1. aluminum nitride, Au-on-Al substitution, charge -1, spin 1/2, about C3v symmetry, nucleus: Al with 4 N at 1.86 to 1.91 Å, 3.11 Å from the atom with the most spin, mean of 3 alike: r²SCAN on HSE06 geometries (remark: the isotropic part lacks core polarization) a_iso(²⁷Al) -12.7 MHz, b(²⁷Al) = (A∥ − A_iso)/2 -0.35 MHz
2. α-Al2O3 (R-3c), C on Al's site next to F on O's site, charge +1, spin 1/2, about C1 symmetry, nucleus: Al with 6 O at 1.77 to 2.15 Å, 3.12 Å from the atom with the most spin: HSE06 (remark: the isotropic part lacks core polarization) a_iso(²⁷Al) 15.1 MHz, b(²⁷Al) = (A∥ − A_iso)/2 1.45 MHz